First-principles data

4H-SiC, Auᵢ center, 4H, q = +1 by r2SCAN + T-matrix (remark: not checked against measurements; the defect's scattering is probably a little low; a charged defect's resonance can depend on the cell's size; rough, as a distortion around the defect is nearly unstable; its structure depends on the supercell's size) => lowest phonon scattering resonance frequency (sharp or broad) from phase-shift analysis 1.5 THz